crystal & system & functional & remark & result \\
\hline
hydroxylated α-quartz SiO₂(0001) surface with a geminal silanol density of 9.7 OH/nm² & etch step (*O)2SiF(OH) + HF(g) + NH3(g) → (*O)SiF2(OH) + *OH + NH3(g) (HF breaking the Si-O back bond, with NH3 as the proton's relay), A = 1.44 nm² per surface cell & RPBE//r2SCAN+rVV10 & not checked against measurements & overall reaction energy, separated reactants to separated products -0.04 eV; reaction energy with products still adsorbed, relative to the separated reactants 0.45 eV; desorption energy of the volatile product -0.48 eV \\
reaction SiH4* → SiH3* + H* on Si-terminated PtSi(011) (axes b < a < c) precovered with 3.8 CH3 per nm² & lateral cell area: 1.58 nm² & r2SCAN+rVV10//rev-vdW-DF2 & not checked against measurements & surface reaction energy ΔE, each adsorbate in its own cell -1.53 eV \\
Si(001)-2×1 surface with a single subsurface P atom beneath the reactive site, otherwise clean & reaction SiH2Cl* → SiH2* + Cl* (decomposition of an adsorbed fragment; the group's Cl moves to a surface Si atom that is three or more bonds from its site, and its Si atom bonds to a surface Si atom that is two bonds from its site) at the two atoms of one dimer (Si-SiH2Cl and Si-Cl), lateral cell area of 2.36 nm² & RPBE//r2SCAN+rVV10 & not checked against measurements; the reference surface relaxed to a lower form & reaction energy -0.78 eV \\
the reaction Si2H6* → 2 SiH3* on Si-terminated NiSi2(111) precovered with 9.5 Cl per nm² & 1.15 nm² cell & optB88-vdW//rev-vdW-DF2 & not checked against measurements; the surface itself rearranges; the layer rearranges into a higher form than its reference, and a lower one may exist & surface reaction energy ΔE, each adsorbate in its own cell 1.01 eV \\
ScF₃(100) at its fivefold site & ligand transfer F* + Zn(CH3)2 → CH3* + ZnF(CH3), which hands CH3 to a top Sc atom (originally bonded to 5 F), A = 1.62 nm² per surface cell & ωB97M-V//r2SCAN+rVV10 & not checked against measurements; the product has a lower form & overall reaction energy, separated reactants to separated products 2.12 eV \\
the reaction HCOOH* → HCO* + OH* on Rh(211) precovered with 1.7 hfac per nm² & 1.78 nm² cell, hfac: hexafluoroacetylacetonate & RPBE//rev-vdW-DF2 & not checked against measurements; the layer has a lower arrangement that the search missed; the search may have missed a lower arrangement of the layer & surface reaction energy ΔE, each adsorbate in its own cell -0.49 eV \\
the reaction CH3* → CH2* + H* on Al/Cu-terminated η2-CuAl(001) (axes b < c < a) & - & rev-vdW-DF2 & not checked against measurements & surface reaction energy ΔE, each adsorbate in its own cell 0.47 eV \\
reaction Al(dmap)* → Al* + dmap* on Al-terminated NiAl(100) & dmap: 1-dimethylamino-2-propoxide & r2SCAN+rVV10//rev-vdW-DF2 & this method puts whole depositions too far uphill & surface reaction energy ΔE, each adsorbate in its own cell -0.33 eV \\
*AlH(CH₃)₂ decomposition to *AlH(CH₃) + *CH₃ over the Al-terminated (100) facet of RuAl already covered by 22.3 Ru adatoms per nm² & lateral cell area: 1.07 nm² & rev-vdW-DF2 & this method puts whole depositions too far uphill; a bond is so stretched that an adsorbate may be little more than its pieces; the program warned about an electronic state; an adsorbed state may be short-lived; it may split as it lands; the surface itself rearranges; the layer rearranges into a lower form than its reference; the layer has a lower arrangement that the search missed; the layer is metastable & surface reaction energy ΔE, each adsorbate in its own cell -0.59 eV \\
α-AlF3(01-12) at its fivefold site & ligand transfer F* + Ga(NMe2)3 → NMe2* + GaF(NMe2)2, which hands NMe2 to a top Al atom (originally bonded to 5 F), 1.92 nm² cell & ωB97M-V//r2SCAN+rVV10 & not checked against measurements & net reaction energy including product desorption, relative to the separated reactants, for the lowest-energy surface form found 0.43 eV \\
HCOOH* dissociation to HCOO* + H* on (CH₃)₃CN/Mo(110) with 1.7 (CH₃)₃CN species/nm² & lateral cell area: 1.75 nm² & r2SCAN+rVV10//rev-vdW-DF2 & not checked against measurements & surface reaction energy ΔE, each adsorbate in its own cell -1.39 eV \\
elementary step *SiHI₃ → *SiI₃ + *H on tetragonal-phase MoSi₂(110) with mixed Mo/Si termination & - & rev-vdW-DF2 & not checked against measurements & surface reaction energy ΔE, each adsorbate in its own cell -0.11 eV \\
the reaction ZrBr4* → ZrBr3* + Br* on Al-terminated D023-ZrAl3(110) & - & r2SCAN+rVV10//rev-vdW-DF2 & this method puts whole depositions too far uphill & surface reaction energy ΔE, each adsorbate in its own cell 0.40 eV \\
CH₃NH* dissociation into CH₃N* + H* on ScSi(010) (Sc/Si termination, c < a < b setting) & - & r2SCAN+rVV10//rev-vdW-DF2 & not checked against measurements & surface reaction energy ΔE, each adsorbate in its own cell 0.50 eV \\
CH₂CH* dissociation to CH₂C* + H* at the (100) surface of iridium & - & r2SCAN+rVV10//rev-vdW-DF2 & not checked against measurements & surface reaction energy ΔE, each adsorbate in its own cell -0.28 eV \\
reaction Hf(N(CH3)2)(Cp)* → Hf(Cp)* + N(CH3)2* on Hf/N-terminated HfN(100) & - & rev-vdW-DF2 & this method puts whole depositions too far uphill & surface reaction energy ΔE, each adsorbate in its own cell 1.18 eV \\
reaction SiH₂I₂* → SiH₂I* + I* on Ni-terminated δ-Ni₂Si(100) (axes b < a < c) precovered with 13.4 Si per nm² & lateral cell area: 1.05 nm² & RPBE//rev-vdW-DF2 & not checked against measurements; the surface itself rearranges & surface reaction energy ΔE, each adsorbate in its own cell -1.53 eV \\
the reaction CH3C(CH2)NCHCH* → CH2C(CH2)NCHCH* + H* on Ni/Si-terminated NiSi(010) (axes b < a < c) & - & optB88-vdW//rev-vdW-DF2 & not checked against measurements & surface reaction energy ΔE, each adsorbate in its own cell -0.07 eV \\
HCl* → Cl* + H* on NbSi₂(101̄2), Si termination, O precoverage 13.7 nm⁻² & lateral cell area: 1.53 nm² & RPBE//rev-vdW-DF2 & not checked against measurements; the surface itself rearranges; the layer rearranges into a lower form than its reference; an adsorbed state may be short-lived; only a state on top of the layer, and a chemisorbed one may have been missed; the layer has a lower arrangement that the search missed; may include a further rebuilding of the surface & surface reaction energy ΔE, each adsorbate in its own cell -2.09 eV \\
a-SiC:H (42 at.% H, Si₄₀C₄₄H₆₀) & reaction Si-Si + HBr → Si-Br + H-Si of one molecule with one Si-Si bond, at one 2.39 Å bond picked for a low transition state, for a low product and as typical, with the attacked Si bonded to 2 C and 2 Si, and the leaving Si to 1 H, 2 C and 1 Si at angles of 98°, 116° and 116° to the bond & PBE0-D3(BJ) on r2SCAN+rVV10 geometries & the same calculation in r2SCAN+rVV10 missed its lab check on reaction energies; the glass is a bond-switching model & reaction energy relative to the gas-phase molecule and the pristine glass (negative = exothermic) -0.50 eV \\
the reaction SiH2I2* → SiHI2* + H* on Si-terminated Mo3Si(110) precovered with 5.9 I per nm² & 1.35 nm² cell & r2SCAN+rVV10//rev-vdW-DF2 & not checked against measurements; the layer rearranges into a higher form than its reference, and a lower one may exist & surface reaction energy ΔE, each adsorbate in its own cell 0.71 eV \\
reaction TiI4* + Si* → TiI3* + SiI* on Si/Ti-terminated C54-TiSi2(131) (axes a < b < c) & - & r2SCAN+rVV10//rev-vdW-DF2 & this method puts whole depositions too far uphill & surface reaction energy ΔE, each adsorbate in its own cell -0.09 eV \\
decomposition of adsorbed C₂H₄ to adsorbed CH₂CH and adsorbed H on silicon-terminated HfSi(210) (indexed with b < c < a) & - & r2SCAN+rVV10//rev-vdW-DF2 & not checked against measurements & surface reaction energy ΔE, each adsorbate in its own cell -0.18 eV \\
elementary step Ni(CH₃NC(CH₃)NCH₂)_ad → Ni_ad + CH₃NC(CH₃)NCH₂_ad on aluminum-terminated Ni₂Al₃(101̄1) & - & rev-vdW-DF2 & this method puts whole depositions too far uphill & surface reaction energy ΔE, each adsorbate in its own cell -0.21 eV \\